Crystal, Symmetry, System, Theory, Remark, Result, experiment
V24Mo24C24Se, P31m, without spin polarization, r²SCAN, -, theoretical energy gap 0.00 eV, -
Ca2Ir2Si (11-1) surface, C2/c, -, r²SCAN, -, r2SCAN-calculated oxygen adsorption energy ΔE_O -1.32 eV; r2SCAN-calculated carbon adsorption energy ΔE_C 2.03 eV; r2SCAN adsorption energy of C relative to that of O 3.343 eV, -
La2MgGeO6, R-3, -, HSE06, -, ΔEf -2.95 eV/atom, -
Li17RhTa18O36, P-3m1, -, r²SCAN, the magnetic order is undecided, magnetic moment 0.03 μ_B/atom, -
GaPb4, I4/m, hydrogen interstitial defect (H(i)), r²SCAN, -, change in total magnetic moment of the cell on adding one H atom 0.00 μ_B, -
Sr2Zn5Ga3, P-4m2, -, r²SCAN, -, ΔEf -0.35 eV/atom, -
B2 AuCd, -, -, r²SCAN, -, magnetic moment 0.00 μ_B/atom, -
chalcopyrite ZnSiAs2, -, -, r2SCANh, -, theoretical energy gap 1.86 eV, "band gap 1.7 eV (chalcopyrite, 298 K)"